According to r²SCAN, TiTaN [P4/nmm, No. 129] has an atomic volume of 13 Å³/atom.